First-principles data

The (11$\bar{2}$0) face of Li1 Ni1 O1 S1 in P3m1 (7.5 Å slab) was studied in r²SCAN+rVV10, where its electron work function equals 3.50 eV.

Within GGA-PBEsol, a (11$\bar{2}$0)-cut slab of Co1 Pd1 (approximately 8 Å thick, with Fe on the outermost Pd sites) is found to have an electron work function of 4.15 eV.